Calculated properties

| Crystal | Space group | Case | Theory | Average nearest-neighbor distance [Å] | Shortest bond length from Al to its first coordination sphere [Å] | Maximum first-shell bond length around aluminum [Å] |
|---|---|---|---|---|---|---|
| Mo3Al5 | P4/mmm | +3% shear strain between [110] and [001] | r2SCAN | 2.687 | 2.685 | 2.858 |